DFT results

According to RPBE-D3//r2SCAN+rVV10, AlEt3 adsorbed on Ge(100)-(2×1), with one OH and one H on each dimer, and every OH on the same side of the row (coverage 0.78 per nm², reacted: split into AlC4H11O (with OH from the surface, on O) and C2H5 (on Ge), 1 Al-C bond opened) (remark: not checked against measurements; counts from the monomer, though the vapour can be largely dimers; other products may be lower) has an energy of reactive adsorption from the gas phase, negative for exothermic adsorption of -2.46 eV. According to ωB97M-V//r2SCAN+rVV10, MoF₆ on the bare In₂O₃(111) surface, bixbyite structure (coverage 0.56 per nm², reacted: split into MoOF5 (with O from the surface, on In) and F (on In), 1 Mo-F bond opened) (remark: not checked against measurements; other products may be lower) has an energy of reactive adsorption from the gas phase, negative for exothermic adsorption of -4.26 eV. According to HSE06-D3//r2SCAN+rVV10, EtOH adsorbed on β-Si3N4(0001) with 6.0 Cl and 6.0 NH per nm² (coverage 0.67 per nm², reacted: split into C2H5O (on Si) and HCl (with Cl from the surface, unbound), 1 O-H bond opened) (remark: not checked against measurements; other products may be lower) has an energy of reactive adsorption from the gas phase, negative for exothermic adsorption of -0.54 eV. At the rev-vdW-DF2//r2SCAN+rVV10 level, ZnEt2 adsorbed on GaN(0001), with H on three in four of the top Ga atoms (coverage 0.95 per nm², reacted: split into ZnC2H5 (on H) and C2H5 (on Ga), 1 Zn-C bond opened) (remark: not checked against measurements; the slab has an unscreened polarization field; other products may be lower) shows an energy of reactive adsorption from the gas phase, negative for exothermic adsorption of -1.89 eV. According to r2SCAN+rVV10, SiMe4 adsorbed on fluorinated rutile SnO2(110), with 4.7 terminal F and 4.7 bridging F per nm² (coverage 0.78 per nm², reacted: split into SiC2H6 (on F) and C2H6 (unbound), 2 Si-C bonds opened and 1 C-C bond formed) (remark: not checked against measurements; electrons probably enter the slab's conduction band, so it's sensitive to the cell and method; depends on the slab's thickness; other products may be lower) has an energy of reactive adsorption from the gas phase, negative for exothermic adsorption of -2.20 eV. At the HSE06-D3//r2SCAN+rVV10 level, InMe3 adsorbed on bare Si(111), with adatoms and rest atoms (2×2) (coverage 0.65 per nm², reacted: split into InCH3 (on Si) and 2 × CH3 (on Si), 2 In-C bonds opened) (remark: the same calculation in r2SCAN+rVV10 missed its lab check; other products may be lower) shows an energy of reactive adsorption from the gas phase, negative for exothermic adsorption of -4.69 eV.